DFT results

r2SCAN+rVV10//rev-vdW-DF2 run on surface reaction cyclo[C(CH₂CH₃)(SiH)CHCHCHCH](ads) → EtCp(ads) + SiH(ads) on Ru/Si-terminated RuSi(110) (CsCl structure) (remark: not checked against measurements) finished: reaction energy with each species adsorbed separately = 0.25 eV